First-principles data

r2SCAN run on La₂Cu₂Tl intermetallic [P4/mbm] finished: volume = 24.6 Å³/atom
phonons at Γ and the response to a field (r²SCAN) run on ZnSr₂Ge₂O₇ melilite finished: static permittivity, as AMSET was given it = 9.2, polar phonon's effective energy = 46 meV